First-principles data

r2SCAN+rVV10 run on MgHg3O4 [R-3m] finished: magnetization M = 0.00 μB per atom
DFT (r2SCAN) run on MoMg₃ [P1̄, triclinic] finished: magnetization M = 0.00 μB per atom
DFT (r2SCAN) run on Be₃₇Si₅P₂₆ [C222, orthorhombic] finished: magnetization M = 0.00 μB per atom
r2SCAN+rVV10 run on InNaTe₂ [I4̄2d, tetragonal] finished: magnetization M = 0.00 μB per atom
DFT (r2SCAN) run on ordered Sn₀.₁₂₅Ge₀.₈₇₅ [P4̄3m, cubic] finished: magnetization M = 0.00 μB per atom
r2SCAN+rVV10 run on WSe₃ [P6₃/mcm, hexagonal] finished: magnetization M = 0.00 μB per atom
hybrid DFT (HSE06) run on CoNi₃O₄ [Cmmm, orthorhombic] finished: magnetization M = 0.12 μB per atom
HSEsol run on Cs₂AgBF₆ [P4/nbm, tetragonal] finished: magnetization M = 0.00 μB per atom
DFT (r2SCAN) run on Ni₃Co₃C [P3̄m1, trigonal] (remark: the magnetic order is undecided) finished: magnetization M = 1.10 μB per atom
DFT (r2SCAN) run on ordered Mg₀.₂₅Zn₀.₇₅S [R3̄, rhombohedral] finished: magnetization M = 0.00 μB per atom
r2SCANh run on GaNaH₄ [P2₁/c, monoclinic] finished: magnetization M = 0.00 μB per atom
r2SCAN+rVV10 run on RuNi₃Sb₃ [P6₃/mmc, hexagonal] finished: magnetization M = 0.00 μB per atom
r2SCAN+rVV10 run on CuCoCr2Te6 [Cm] (remark: the magnetic order is undecided) finished: magnetization M = 0.00 μB per atom
r2SCAN+U run on IrMn₂O₆ [P3̄1m, trigonal] finished: magnetization M = 0.56 μB per atom
DFT (r2SCAN) run on YW4B [C2/m] (remark: the magnetic order is undecided) finished: magnetization M = 0.01 μB per atom
r2SCAN+U run on Ra3Fe4O9 [Im-3] finished: magnetization M = 0.16 μB per atom
DFT (r2SCAN) run on SrBi3 [Pm-3m] finished: magnetization M = 0.00 μB per atom
r2SCAN+rVV10 run on MgSb2SiTe6 [Pnma] finished: magnetization M = 0.00 μB per atom
DFT (r2SCAN) run on Pd₂Rh [P3̄m1, trigonal] (remark: the magnetic order is undecided) finished: magnetization M = 0.27 μB per atom
DFT (r2SCAN) run on AuCo₄Cu₅Ca₂Ge₄O₂₄ [P222, orthorhombic] finished: magnetization M = 0.05 μB per atom
DFT (r2SCAN) run on RaAg2Au4 [I4/mmm] finished: magnetization M = 0.00 μB per atom
DFT (r2SCAN) run on Ta₄Si₃ [P4/mbm, tetragonal] finished: magnetization M = 0.00 μB per atom
r2SCAN+rVV10 run on Ru₂ZrO₇ [P2₁/c, monoclinic] finished: magnetization M = 0.00 μB per atom
DFT (r2SCAN) run on Zr₃SrCS₅ [C2/m, monoclinic] finished: magnetization M = 0.00 μB per atom